{"compound": "tetragonal CrMnAu₂", "space_group": "I4̄m2", "method": "r2SCAN", "closest Cr–Au contact distance [Å]": 2.79, "closest Mn–Au contact distance [Å]": 2.79}
{"compound": "Y3Co6Ge5", "space_group": "Pmmn", "method": "r2SCAN", "smallest cobalt–cobalt separation d_min [Å]": 2.33, "closest Co–Ge contact distance [Å]": 2.36, "closest Y–Ge contact distance [Å]": 2.95}
{"compound": "monoclinic In₈Bi₃", "space_group": "C2/m", "method": "r2SCAN+rVV10", "closest In–Bi contact distance [Å]": 3.23, "smallest indium–indium separation d_min [Å]": 3.26}
{"compound": "trigonal Ti(HPO₃)₂", "space_group": "P3̄", "method": "r2SCAN+U+rVV10", "closest H–P contact distance [Å]": 1.39, "closest P–O contact distance [Å]": 1.53, "closest Ti–O contact distance [Å]": 1.94}
{"compound": "rhombohedral CsBe₂ScF₈", "space_group": "R3̄", "method": "r2SCAN", "closest Be–F contact distance [Å]": 1.48, "closest Sc–F contact distance [Å]": 2.02, "closest Cs–F contact distance [Å]": 3.07}
{"compound": "orthorhombic TiPdP", "space_group": "Pnma", "method": "r2SCAN", "closest Pd–P contact distance [Å]": 2.36, "closest Ti–P contact distance [Å]": 2.55}
{"compound": "La2Cu5Zn12", "space_group": "R-3m", "method": "r2SCAN", "closest Cu–Zn contact distance [Å]": 2.53, "smallest zinc–zinc separation d_min [Å]": 2.53, "smallest copper–copper separation d_min [Å]": 2.59, "closest La–Cu contact distance [Å]": 3.11}
{"compound": "orthorhombic YAl", "space_group": "Pbcm", "method": "r2SCAN", "smallest aluminum–aluminum separation d_min [Å]": 2.72, "closest Y–Al contact distance [Å]": 3.07}
{"compound": "hexagonal Au₂InAl₂", "space_group": "P6₃/mmc", "method": "r2SCAN", "closest Au–Al contact distance [Å]": 2.56, "closest Au–In contact distance [Å]": 2.85}
{"compound": "orthorhombic MgCu₆Zn₆", "space_group": "Immm", "method": "r2SCAN", "smallest copper–copper separation d_min [Å]": 2.46, "closest Cu–Zn contact distance [Å]": 2.47, "closest Mg–Zn contact distance [Å]": 2.86}
{"compound": "trigonal CsK₃Na₂Bi₂", "space_group": "P3m1", "method": "r2SCAN+rVV10", "closest Na–Bi contact distance [Å]": 3.31, "closest K–Bi contact distance [Å]": 3.69, "smallest potassium–potassium separation d_min [Å]": 3.70, "closest K–Na contact distance [Å]": 3.70, "closest Cs–K contact distance [Å]": 3.83}
{"compound": "Ag2CuSb", "space_group": "P4/mmm", "method": "r2SCAN", "smallest silver–silver separation d_min [Å]": 2.87, "closest Cu–Sb contact distance [Å]": 2.87}
{"compound": "Sc8MnGa2", "space_group": "Immm", "method": "r2SCAN", "closest Sc–Ga contact distance [Å]": 2.88, "closest Sc–Mn contact distance [Å]": 2.97, "smallest scandium–scandium separation d_min [Å]": 3.01}
{"compound": "CePmS3", "space_group": "Pnma", "method": "r2SCAN", "closest Pm–S contact distance [Å]": 2.82, "closest Ce–S contact distance [Å]": 2.84}
{"compound": "triclinic NaBeCl₃", "space_group": "P1̄", "method": "r2SCAN+rVV10", "closest Be–Cl contact distance [Å]": 1.97, "closest Na–Cl contact distance [Å]": 2.72}
{"compound": "trigonal Na₃H₂Cl", "space_group": "P3̄m1", "method": "r2SCAN", "closest Na–H contact distance [Å]": 2.50, "closest Na–Cl contact distance [Å]": 2.72}
{"compound": "orthorhombic W₃Mo₃B₄", "space_group": "Amm2", "method": "r2SCAN", "smallest boron–boron separation d_min [Å]": 1.95, "closest Mo–B contact distance [Å]": 2.36, "closest W–B contact distance [Å]": 2.36}
{"compound": "triclinic C₁₂H₁₀N₂O₄S", "space_group": "P1̄", "method": "r2SCAN+rVV10", "closest H–N contact distance [Å]": 1.02, "closest C–H contact distance [Å]": 1.08, "closest O–N contact distance [Å]": 1.22, "smallest carbon–carbon separation d_min [Å]": 1.38, "closest O–S contact distance [Å]": 1.43}
{"compound": "monoclinic Pd₃Se₂", "space_group": "C2/c", "method": "r2SCAN", "closest Pd–Se contact distance [Å]": 2.45}
{"compound": "orthorhombic La₄InBiN", "space_group": "Cmcm", "method": "r2SCAN+rVV10", "closest La–N contact distance [Å]": 2.38, "closest La–In contact distance [Å]": 3.21, "closest La–Bi contact distance [Å]": 3.46}
{"compound": "tetragonal V₄Cr₃Al", "space_group": "P4/mmm", "method": "r2SCAN", "closest V–Cr contact distance [Å]": 2.52, "closest V–Al contact distance [Å]": 2.61}
{"compound": "orthorhombic Ca₃ScSe₄", "space_group": "Cmmm", "method": "r2SCAN", "closest Sc–Se contact distance [Å]": 2.81, "closest Ca–Se contact distance [Å]": 2.90}
{"compound": "orthorhombic Ni₂GeP", "space_group": "Pbcm", "method": "r2SCAN", "closest Ni–P contact distance [Å]": 2.26, "closest Ni–Ge contact distance [Å]": 2.42}
{"compound": "monoclinic Rb₂CeU₂Se₆", "space_group": "C2/m", "method": "r2SCAN+rVV10", "closest U–Se contact distance [Å]": 2.89, "closest Ce–Se contact distance [Å]": 2.98, "closest Rb–Se contact distance [Å]": 3.44}